With r2SCAN+U, we obtain for CoFe3V2O10 (space group No. 1) a bulk modulus B of 167 GPa.

Calculations on Ti2TaB6 (space group No. 191) with r2SCAN meta-GGA yield a bulk modulus B of 281 GPa.

Calculations on Fe2GaCrO6 (space group No. 8) with r2SCAN meta-GGA yield a bulk modulus B of 172 GPa.

With r2SCAN meta-GGA, we obtain for PbTiO3 (space group No. 13) a bulk modulus B of 48 GPa. In the lab, PbTiO3 (P4mm) shows a bulk modulus of 81.56 GPa.

Calculations on CNF5 (space group No. 1) with r2SCAN+D4 yield a bulk modulus B of 7 GPa.

With r2SCAN meta-GGA, we obtain for AlTe (space group No. 160) a bulk modulus B of 17 GPa.

With r2SCAN meta-GGA, we obtain for Y11VB18O3 (space group No. 156) a bulk modulus B of 172 GPa.

With r2SCAN meta-GGA, we obtain for BeAlBO4 (space group No. 62) a bulk modulus B of 246 GPa.

With r2SCAN meta-GGA, we obtain for BaIn2 (space group No. 74) a bulk modulus B of 35 GPa.

Calculations on ZrMnFe (space group Amm2) with r2SCAN meta-GGA yield a bulk modulus B of 107 GPa.

Calculations on Nb2VN3 (space group No. 194) with r2SCAN meta-GGA yield a bulk modulus B of 306 GPa.

With r2SCAN+rVV10, we obtain for La2YB3N6 (space group No. 2) a bulk modulus B of 136 GPa.

Calculations on LiScP8 (space group No. 2) with r2SCAN meta-GGA yield a bulk modulus B of 57 GPa.

With r2SCAN meta-GGA, we obtain for SrReO3 (space group No. 62) a bulk modulus B of 199 GPa.

With r2SCAN meta-GGA, we obtain for Pd6Sn2Ge (space group P-6) a bulk modulus B of 144 GPa.

With r2SCAN meta-GGA, we obtain for Ta3Si (space group No. 82) a bulk modulus B of 220 GPa.

With r2SCAN+rVV10, we obtain for Cs2Te (space group No. 194) a bulk modulus B of 11 GPa.

With r2SCAN+U, we obtain for Li3Fe2O5 (space group P-1) a bulk modulus B of 123 GPa.

With r2SCAN+D4, we obtain for Li2CdGe (space group Fm-3m) a bulk modulus B of 47 GPa.

Calculations on CaLaTiNbO6 (space group Cc) with r2SCAN meta-GGA yield a bulk modulus B of 177 GPa.

With r2SCAN meta-GGA, we obtain for ScCo2In (space group No. 225) a bulk modulus B of 101 GPa.

Calculations on W2ReBe4B4 (space group No. 139) with r2SCAN meta-GGA yield a bulk modulus B of 259 GPa.

With r2SCAN meta-GGA, we obtain for W3Ni3BP2 (space group P-62m) a bulk modulus B of 286 GPa.

With r2SCAN+rVV10, we obtain for IrSbTe (space group No. 198) a bulk modulus B of 139 GPa.